First-principles data

At the HSE level, IrY₂LiO₆ [P2₁/c, #14] shows a calculated band-gap energy of 1.53 eV.
At the r²SCAN+U level, Ta₂MnZn₂O₈ [C2/c, #15] shows a second-order elastic constant C11 of 197 GPa, a second-order elastic constant C12 of 113 GPa, a second-order elastic constant C13 of 80.7 GPa, a second-order elastic constant C22 of 258 GPa, a second-order elastic constant C23 of 123 GPa and a second-order elastic constant C33 of 246 GPa.
According to r²SCAN, Sr2CuGe2 [C2/m] has a shortest Ge–Ge distance of 2.48 angstrom, a NN Cu–Ge separation of 2.50 angstrom and a NN Sr–Ge separation of 3.12 angstrom.
At the r²SCAN level, CuRh₆Cr₅ [Immm, #71] shows a formation energy from the elements of -0.12 eV atom⁻¹.
According to r²SCAN+U+rVV10, MnMgBr₄ [P2/m, #10] has a mh* along b of 0.62 m0, a hole effective mass at 17° from [101] of 10 m0 and a hole effective mass at 20° from [101̄] of 14 m0.
At the r²SCAN level, Ga₂Ru₂LaB [P4/mmm, #123] shows a real part of the relative permittivity at 633 nm of 3.7 and an imaginary permittivity ε″ at 633 nm of 17.
At the r²SCAN+rVV10 level, C4H4O5N [P-1] shows an electric field gradient Vzz at N of -9.89 ×10²¹ V/m², an asymmetry parameter η of the N EFG tensor of 0.36, a N NQCC (absolute value) of 4.89 MHz and a highest-frequency N NQR line of 4.10 MHz.
According to r²SCAN, NiMg₁₄La [Amm2, #38] has an orbital-resolved DOS at EF for La 5d (eV⁻¹ per La atom) of 1.56, an orbital-resolved DOS at EF for La 4f (eV⁻¹ per La atom) of 0.075 and an orbital-resolved DOS at EF for Ni 3d (eV⁻¹ per Ni atom) of 0.47.
At the HSE level, PdSr₂Si [Amm2, #38] shows a calculated band-gap energy of 0.00 eV.
According to r²SCAN+rVV10, RbAgCmTe3 [Cmcm] has an electron occupation of the 4p subshell per rubidium atom of 6.0, an occupied Rb 4p band center relative to the Fermi level of -10.85 eV, an electron occupation of the 4d subshell per silver atom of 9.8, an occupied Ag 4d band center relative to the Fermi level of -3.99 eV, a per-atom curium 6d orbital population (occupied states) of 2.1 and a per-atom curium 5f orbital population (occupied states) of 7.1.
According to r²SCAN, Co₃FeSb₁₂ [R3̄, #148] has a NN Co–Sb separation of 2.53 angstrom and a NN Fe–Sb separation of 2.56 angstrom.
According to r²SCAN, Ti12AlSn3 [Pmmm] has a mean net atomic charge of Ti from Bader analysis of 0.57 e, a mean net atomic charge of Al from Bader analysis of -1.43 e and a mean net atomic charge of Sn from Bader analysis of -1.82 e.
According to r²SCAN, Al₂ZnMo [I4/mmm, #139] has a bulk modulus of 154 GPa.
At the r²SCAN+rVV10 shifted to the HSE06 gap level, CH₃NdO₇S [P4₁, #76] shows a long-wavelength index of refraction of 1.66, an electronic contribution to the dielectric constant of 2.75, a RI at 589 nm of 1.67, a Δn(λ → ∞) of 0.021, a double refraction for 589 nm light of 0.023 and an Abbe coefficient of 67.
According to r²SCAN, YNiCu2Zn [Imm2] has an average volume per atom of 15.7 Å^3/atom.
At the r²SCAN level, InIr₂La₂ [P4/mbm, #127] shows an In NQCC (absolute value) of 86.5 MHz and a highest-frequency In NQR line of 14.4 MHz.
According to r²SCAN, MoNdO₄Br [P1̄, #2] has a NN Mo–O separation of 1.74 angstrom, a NN Nd–O separation of 2.39 angstrom and a NN Nd–Br separation of 2.98 angstrom.
According to r²SCAN+U, K₃VP₂O₈ [P3̄m1, #164] has a distance to the convex hull of 16 meV per atom and a volumetric mass density of 3.15 g/cm³.
According to r²SCAN, Ca₂Sc₂CBi₂ [I4/mmm, #139] has an electronic density of states at the Fermi level N(EF) of 0.028 per eV per atom.
According to r²SCAN, BiCo₂Ti₈ [C2/m, #12] has a Bi NQCC (absolute value) of 182 MHz and a highest-frequency Bi NQR line of 29.7 MHz.
At the r²SCAN+rVV10 level, In₃Te [P4/mmm, #123] shows a volume-normalized absorption cross section of a small nanosphere in water (400–700 nm) of 9.5 μm²/μm³ and a volume-normalized absorption cross section of a small nanosphere in water (700–1350 nm) of 2.7 μm²/μm³.
According to HSE, Ba3CaTc2O9 [P-3m1] has a calculated band-gap energy of 1.40 eV.
According to r²SCAN+U, CrFeNiO₄ [P2₁, #4] has a formation energy from the elements of -1.75 eV atom⁻¹.
At the r²SCAN level, Ga₃PdY₃ [C2/m, #12] shows an unscreened Drude plasma frequency ħω_p of 2.60 eV, a smallest eigenvalue of the unscreened plasma frequency tensor of 1.60 eV, an energy of the lowest plasmon mode of 13.40 eV, a −ε1/ε2 at 633 nm of 0.22, a solar absorptivity of the opaque material of 46 % and a visible light transmission (VLT) through a 10 nm film of 37 %.